| compound | symmetry | case | method | calculated VBM–CBM gap [eV] |
|---|---|---|---|---|
| K2HfCl4Br2 | I4/m | on the lattice of Rb2HfCl4Br2 | DD-RSH-CAM | 7.0 |